[r2SCAN] CrNiO₃ (space group R-3): volumetric mass density = 5.58 g/cc, energy above the lowest-energy combination of other phases = 21 meV/atom, crystal binding energy relative to isolated atoms = 5.08 eV/atom
[r2SCAN+rVV10] CdCuSbSe₃ (space group P2₁3): volumetric mass density = 5.31 g/cc, crystal binding energy relative to isolated atoms = 3.00 eV/atom
[r2SCAN] Hf₃N₆W (space group Pna2₁): volumetric mass density = 10.66 g/cc, energy above the lowest-energy combination of other phases = 125 meV/atom, crystal binding energy relative to isolated atoms = 6.93 eV/atom
[r2SCAN] Mn₂NNaS (space group P4mm): volumetric mass density = 3.50 g/cc, energy above the lowest-energy combination of other phases = 150 meV/atom, crystal binding energy relative to isolated atoms = 3.83 eV/atom
[r2SCAN+U] LiFeGa2Mo2O8 (space group Cm): volumetric mass density = 5.70 g/cc
[r2SCAN+U] CuFeO₅Sc₂ (space group P-6m2): volumetric mass density = 4.44 g/cc, energy above the lowest-energy combination of other phases = 24 meV/atom
[r2SCAN+rVV10] wurtzite indium(III) antimonide: volumetric mass density = 5.67 g/cc, energy above the lowest-energy combination of other phases = 9 meV/atom, crystal binding energy relative to isolated atoms = 2.91 eV/atom; vs experiment: InSb (cubic, F-43m): density = 5.78 g/cm³; InSb (zincblende, F-43m): cohesive energy = 2.8 eV per atom
[r2SCAN+rVV10] CoFeSe₃ (space group Pca2₁): volumetric mass density = 5.88 g/cc, energy above the lowest-energy combination of other phases = 91 meV/atom, crystal binding energy relative to isolated atoms = 3.89 eV/atom
[r2SCAN+rVV10] Cu2AuAsS4 (space group I-42m): volumetric mass density = 5.75 g/cc, energy above the lowest-energy combination of other phases = 100 meV/atom, crystal binding energy relative to isolated atoms = 3.58 eV/atom
[r2SCAN] IrMn₇ (space group Fm-3m): volumetric mass density = 8.60 g/cc, energy above the lowest-energy combination of other phases = 20 meV/atom, crystal binding energy relative to isolated atoms = 3.88 eV/atom, electronic density of states at the Fermi level N(E_F) = 0.50 per eV per atom
[r2SCAN+rVV10] Bi₂Sb (space group C2/m): volumetric mass density = 8.79 g/cc, crystal binding energy relative to isolated atoms = 2.63 eV/atom, electronic density of states at the Fermi level N(E_F) = 0.051 per eV per atom; vs experiment: Bi2Sb (R-3m): density = 8.886 g/cm³ (287.15 K, specific gravity of Bi-Sb alloy)
[r2SCAN+rVV10] Ni₂S₂Te (space group P3): volumetric mass density = 5.78 g/cc, energy above the lowest-energy combination of other phases = 37 meV/atom, crystal binding energy relative to isolated atoms = 4.09 eV/atom, electronic density of states at the Fermi level N(E_F) = 0.42 per eV per atom